{"formula": "MnAu4", "sg": "I4/m", "case": "(121) surface, ending in MnAu4 over MnAu4", "xc": "DFT-r2SCAN", "perpendicular relaxation of the outermost gold atoms away from the slab's central plane [angstrom]": 0.04, "perpendicular relaxation of the outermost manganese atoms away from the slab's central plane [angstrom]": -0.08}
{"formula": "intermetallic TiRh3", "sg": "No. 221", "case": "(110)-oriented surface, terminated by half a layer of Rh over TiRh", "xc": "DFT-r2SCAN", "perpendicular relaxation of the outermost rhodium atoms away from the slab's central plane [angstrom]": -0.14}
{"formula": "LaMg2ZnP3 (lanthanum magnesium zinc phosphide)", "sg": "No. 194", "case": "(0001)-oriented surface, terminated by half a layer of ZnP over Mg", "xc": "DFT-r2SCAN", "perpendicular relaxation of the outermost zinc atoms away from the slab's central plane [angstrom]": 0.19, "perpendicular relaxation of the outermost phosphorus atoms away from the slab's central plane [angstrom]": -0.56}
{"formula": "Nb3VS6 (niobium vanadium sulfide)", "sg": "No. 182", "case": "(10-10)-oriented surface, terminated by half a layer of Nb2S4 over Nb2VS4", "xc": "DFT-r2SCAN", "perpendicular relaxation of the outermost sulfur atoms away from the slab's central plane [angstrom]": 0.05, "perpendicular relaxation of the outermost niobium atoms away from the slab's central plane [angstrom]": -0.25}
{"formula": "intermetallic Co3Ga", "sg": "No. 225", "case": "(110)-oriented surface, terminated by Co3Ga over Co3Ga", "xc": "DFT-r2SCAN", "perpendicular relaxation of the outermost cobalt atoms away from the slab's central plane [angstrom]": -0.07, "perpendicular relaxation of the outermost gallium atoms away from the slab's central plane [angstrom]": 0.17}
{"formula": "Y2ZnO4 (yttrium zinc oxide)", "sg": "No. 12", "case": "(001)-oriented surface, terminated by O over Y", "xc": "DFT-r2SCAN", "perpendicular relaxation of the outermost oxygen atoms away from the slab's central plane [angstrom]": -0.08}
{"formula": "C14 NbCo2", "sg": "No. 194", "case": "(10-10)-oriented surface, terminated by Nb2Co over 2 Co", "xc": "DFT-r2SCAN", "perpendicular relaxation of the outermost niobium atoms away from the slab's central plane [angstrom]": -0.17, "perpendicular relaxation of the outermost cobalt atoms away from the slab's central plane [angstrom]": -0.05}
{"formula": "Y2SiSe", "sg": "No. 141", "case": "(001)-oriented surface, terminated by Y2SiSe over Y2SiSe", "xc": "DFT-r2SCAN", "perpendicular relaxation of the outermost yttrium atoms away from the slab's central plane [angstrom]": -0.10, "perpendicular relaxation of the outermost silicon atoms away from the slab's central plane [angstrom]": 0.06, "perpendicular relaxation of the outermost selenium atoms away from the slab's central plane [angstrom]": 0.09}
{"formula": "La2O2(CN2)", "sg": "No. 164", "case": "(10-10)-oriented surface, terminated by half a layer of CN2 over LaO", "xc": "DFT-r2SCAN", "perpendicular relaxation of the outermost carbon atoms away from the slab's central plane [angstrom]": -0.28}
{"formula": "La3P2Te", "sg": "No. 164", "case": "(10-10)-oriented surface, terminated by La (out of LaP) over P (out of LaP) and LaTe", "xc": "r2SCAN+rVV10", "perpendicular relaxation of the outermost lanthanum atoms away from the slab's central plane [angstrom]": -0.29}
{"formula": "AgP2", "sg": "P21/c", "case": "(10-1) surface, ending in Ag over P", "xc": "DFT-r2SCAN", "perpendicular relaxation of the outermost silver atoms away from the slab's central plane [angstrom]": -0.71}
{"formula": "Mn3Ni2RhP3", "sg": "Amm2", "case": "(010) surface, ending in Mn over P", "xc": "DFT-r2SCAN", "perpendicular relaxation of the outermost manganese atoms away from the slab's central plane [angstrom]": -0.12}
{"formula": "Y6PtSe2S3", "sg": "No. 12", "case": "(11-2)-oriented surface, terminated by Y6PtSe2S3 over Y6PtSe2S3", "xc": "DFT-r2SCAN", "perpendicular relaxation of the outermost selenium atoms away from the slab's central plane [angstrom]": 0.20, "perpendicular relaxation of the outermost sulfur atoms away from the slab's central plane [angstrom]": 0.08, "perpendicular relaxation of the outermost platinum atoms away from the slab's central plane [angstrom]": 0.02}
{"formula": "BiZnF6 (bismuth zinc fluoride)", "sg": "No. 163", "case": "(0001)-oriented surface, terminated by half a layer of Zn over 3 F", "xc": "DFT-r2SCAN", "perpendicular relaxation of the outermost zinc atoms away from the slab's central plane [angstrom]": -2.73}
{"formula": "CaMoO4 (calcium molybdenum oxide)", "sg": "No. 12", "case": "(010)-oriented surface, terminated by 2 O (out of 6 O) over Ca, half a layer of Mo, 4 O (out of 6 O) and Ca2Mo2O4", "xc": "DFT-r2SCAN", "perpendicular relaxation of the outermost oxygen atoms away from the slab's central plane [angstrom]": 0.06}
{"formula": "Ag2SiTe3", "sg": "No. 14", "case": "(100)-oriented surface, terminated by AgTe over Ag", "xc": "r2SCAN+rVV10", "perpendicular relaxation of the outermost tellurium atoms away from the slab's central plane [angstrom]": -0.13, "perpendicular relaxation of the outermost silver atoms away from the slab's central plane [angstrom]": -1.16}